Calculated properties

Ni at the Σ11 (113)[1-10] symmetric tilt grain boundary in bcc Mo, one solute atom per 0.99 nm² / GGA-PBEsol (remark: the same calculation in r2SCAN missed its lab check) / minimum segregation energy over all sites, relative to a substitutional site in bulk Mo (negative if bound) -1.40 eV